Within r²SCAN, HoRu2P2 [I4/mmm] is found to have a Ho 5d contribution to N(E_F) in states per eV per Ho atom of 0.41, a Ru 4d contribution to N(E_F) in states per eV per Ru atom of 0.45 and a P 3p contribution to N(E_F) in states per eV per P atom of 0.13.
YPS [P4/nmm] was studied in r²SCAN, where its Y 4d contribution to N(E_F) in states per eV per Y atom equals 0.019, its P 3p contribution to N(E_F) in states per eV per P atom equals 0.15 and its S 3p contribution to N(E_F) in states per eV per S atom equals 0.013.
Cu3AsS [P21/m] was studied in r²SCAN, where its Cu 3d contribution to N(E_F) in states per eV per Cu atom equals 0.26, its As 4s contribution to N(E_F) in states per eV per As atom equals 0.017, its As 4p contribution to N(E_F) in states per eV per As atom equals 0.82 and its S 3p contribution to N(E_F) in states per eV per S atom equals 0.42.
Within r²SCAN, Ni₁₃Er₃B₂ [P6/mmm] is found to have an Er 5d contribution to N(E_F) in states per eV per Er atom of 0.25, a Ni 3d contribution to N(E_F) in states per eV per Ni atom of 0.51 and a B 2p contribution to N(E_F) in states per eV per B atom of 0.17.
GaBeFeV [F4̄3m] was studied in r²SCAN, where its V 3d contribution to N(E_F) in states per eV per V atom equals 0.18, its Fe 3d contribution to N(E_F) in states per eV per Fe atom equals 0.14, its Ga 4s contribution to N(E_F) in states per eV per Ga atom equals 0.00 and its Ga 4p contribution to N(E_F) in states per eV per Ga atom equals 0.020.
NiLa₅Ge₂ [Pbam] was studied in r²SCAN, where its La 5d contribution to N(E_F) in states per eV per La atom equals 0.57, its La 4f contribution to N(E_F) in states per eV per La atom equals 0.050, its Ni 3d contribution to N(E_F) in states per eV per Ni atom equals 0.23, its Ge 4s contribution to N(E_F) in states per eV per Ge atom equals 0.003 and its Ge 4p contribution to N(E_F) in states per eV per Ge atom equals 0.12.
Au9Zn4 [I4/m] was studied in r²SCAN, where its Au 5d contribution to N(E_F) in states per eV per Au atom equals 0.077 and its Zn 3d contribution to N(E_F) in states per eV per Zn atom equals 0.005.
Within r²SCAN, Zn₃Ir₂Ca₂ [C2/m] is found to have a Ca 3d contribution to N(E_F) in states per eV per Ca atom of 0.31, an Ir 5d contribution to N(E_F) in states per eV per Ir atom of 0.51 and a Zn 3d contribution to N(E_F) in states per eV per Zn atom of 0.015.
La4Al2S [C2/m] was studied in r²SCAN, where its La 5d contribution to N(E_F) in states per eV per La atom equals 0.86, its La 4f contribution to N(E_F) in states per eV per La atom equals 0.080, its Al 3p contribution to N(E_F) in states per eV per Al atom equals 0.51 and its S 3p contribution to N(E_F) in states per eV per S atom equals 0.043.
Ag₄Lu [I4/m] was studied in r²SCAN, where its Lu 5d contribution to N(E_F) in states per eV per Lu atom equals 0.77, its Lu 4f contribution to N(E_F) in states per eV per Lu atom equals 0.001 and its Ag 4d contribution to N(E_F) in states per eV per Ag atom equals 0.032.
Within r²SCAN, Li3ScCd4 [P4/mmm] is found to have a Sc 3d contribution to N(E_F) in states per eV per Sc atom of 1.49 and a Cd 4d contribution to N(E_F) in states per eV per Cd atom of 0.008.
Bi₂In₆Ba [P4/mmm] was studied in r2SCAN+rVV10, where its Ba 5d contribution to N(E_F) in states per eV per Ba atom equals 0.32, its In 5s contribution to N(E_F) in states per eV per In atom equals 0.13, its In 5p contribution to N(E_F) in states per eV per In atom equals 0.30, its Bi 6s contribution to N(E_F) in states per eV per Bi atom equals 0.047 and its Bi 6p contribution to N(E_F) in states per eV per Bi atom equals 0.43.
TaZr₃ [Cmcm] was studied in r²SCAN, where its Zr 4d contribution to N(E_F) in states per eV per Zr atom equals 0.70 and its Ta 5d contribution to N(E_F) in states per eV per Ta atom equals 0.75.
Ga₃Ir₄Mg [P4/mmm] was studied in r²SCAN, where its Ir 5d contribution to N(E_F) in states per eV per Ir atom equals 0.18, its Ga 4s contribution to N(E_F) in states per eV per Ga atom equals 0.008 and its Ga 4p contribution to N(E_F) in states per eV per Ga atom equals 0.070.
GaPdHf [P6̄2c] was studied in r²SCAN, where its Hf 5d contribution to N(E_F) in states per eV per Hf atom equals 0.59, its Pd 4d contribution to N(E_F) in states per eV per Pd atom equals 0.14, its Ga 4s contribution to N(E_F) in states per eV per Ga atom equals 0.024 and its Ga 4p contribution to N(E_F) in states per eV per Ga atom equals 0.17.
Ru₂Ca [Cmcm] was studied in r²SCAN, where its Ca 3d contribution to N(E_F) in states per eV per Ca atom equals 0.20 and its Ru 4d contribution to N(E_F) in states per eV per Ru atom equals 1.33.
Within r²SCAN, DyS₂ [P4/nmm] is found to have a Dy 5d contribution to N(E_F) in states per eV per Dy atom of 0.025 and a S 3p contribution to N(E_F) in states per eV per S atom of 0.17.
Os₃Eu₂B₅ [C2] was studied in r²SCAN, where its Eu 5d contribution to N(E_F) in states per eV per Eu atom equals 0.37, its Eu 4f contribution to N(E_F) in states per eV per Eu atom equals 1.40, its Os 5d contribution to N(E_F) in states per eV per Os atom equals 0.43 and its B 2p contribution to N(E_F) in states per eV per B atom equals 0.12.
BiCa₂ [P4/nmm] was studied in r2SCAN+rVV10, where its Ca 3d contribution to N(E_F) in states per eV per Ca atom equals 0.10, its Bi 6s contribution to N(E_F) in states per eV per Bi atom equals 0.008 and its Bi 6p contribution to N(E_F) in states per eV per Bi atom equals 0.049.
Within r2SCAN+U, RbNiC₂O₆ [C2/c] is found to have a Ni 3d contribution to N(E_F) in states per eV per Ni atom of 0.31, a C 2p contribution to N(E_F) in states per eV per C atom of 0.006 and an O 2p contribution to N(E_F) in states per eV per O atom of 0.70.
Within r²SCAN, InBa₃Ge [Fmmm] is found to have a Ba 5d contribution to N(E_F) in states per eV per Ba atom of 0.44, an In 5s contribution to N(E_F) in states per eV per In atom of 0.011, an In 5p contribution to N(E_F) in states per eV per In atom of 0.75, a Ge 4s contribution to N(E_F) in states per eV per Ge atom of 0.014 and a Ge 4p contribution to N(E_F) in states per eV per Ge atom of 0.54.
Cu₅Si₂ [Cmcm] was studied in r²SCAN, where its Cu 3d contribution to N(E_F) in states per eV per Cu atom equals 0.12 and its Si 3p contribution to N(E_F) in states per eV per Si atom equals 0.52.
Al₉IrBa [P6₃/mmc] was studied in r²SCAN, where its Ba 5d contribution to N(E_F) in states per eV per Ba atom equals 0.37, its Ir 5d contribution to N(E_F) in states per eV per Ir atom equals 0.18 and its Al 3p contribution to N(E_F) in states per eV per Al atom equals 0.27.
Within r²SCAN, AlGa₁₂Zn₃ [P1̄] is found to have a Zn 3d contribution to N(E_F) in states per eV per Zn atom of 0.011, a Ga 4s contribution to N(E_F) in states per eV per Ga atom of 0.085, a Ga 4p contribution to N(E_F) in states per eV per Ga atom of 0.24 and an Al 3p contribution to N(E_F) in states per eV per Al atom of 0.21.